Calculated properties

Within DFT (PBEsol), cubic diamond (carbon) (-1.2% uniaxial strain along [111]) is found to have an E_strained − E_unstrained of 3.370 meV per atom and a tension-positive uniaxial stress of -15.06 GPa. molybdenum dinitride (space group No. 194) (+2.4% uniaxial strain along [1-100]) was studied in r2SCAN meta-GGA, where its calculated band-gap energy equals 1.11 eV. Within vdW-DF2, calcium metavanadate (space group No. 12) (-0.5% uniaxial strain along [001]) is found to have an E_strained − E_unstrained of 0.112 meV per atom and a tension-positive uniaxial stress of -0.265 GPa. cubic distrontium silicide was studied in DFT-LDA, where its calculated band-gap energy equals 0.29 eV. Within SevenNet-l3i5 (machine-learned potential), VNi (space group No. 65) (on the lattice of VRh) is found to have a min. optical phonon freq. at Γ (imag. as negative) of -59.93 cm^-1. Within PET-MAD-S 1.6 (machine-learned potential), SrCa2SSe2 (space group No. 71) (-2.4% biaxial strain in the (001) plane) (remark: without LO-TO splitting) is found to have a maximum zone-center phonon frequency (no LO-TO splitting) of 251 cm^-1. GeSi5 (space group I-4m2) (at 2 GPa) was studied in PET-OMat-S (machine-learned potential), where its orientation-averaged phonon thermal conductivity at 300 K equals 61.92 W m⁻¹ K⁻¹, its κ_ph(300 K) perpendicular to the c axis equals 69.22 W m⁻¹ K⁻¹, its c-axis κ_lat at 300 K equals 47.34 W m⁻¹ K⁻¹ and its isotopically pure lattice thermal conductivity κ_pure at 300 K, averaged over x, y and z equals 68.37 W m⁻¹ K⁻¹. Within PET-MAD-S 1.6+D3(BJ) (machine-learned potential), C2Br4S2 (space group P21/c) (remark: doubtful: it relaxed to a cell whose proportions differ from the given one's by over 8%; without LO-TO splitting) is found to have a maximum zone-center phonon frequency (no LO-TO splitting) of 808 cm^-1.